{"formula": "O-vacancy defect near the interface of an amorphous ZrO₂ film on amorphous Al₂O₃", "case": "within a-ZrO₂, 5.4 Å beyond interface 1, first shell of 3 Zr", "xc": "HSE06", "remark": "one site in one model; shallow levels aren't counted; a lower structure may be missing", "stable charge state q at E_F = E_V (amorphous ZrO₂) [e]": 2, "stable charge state at the CBM of amorphous ZrO₂ [e]": 0.00}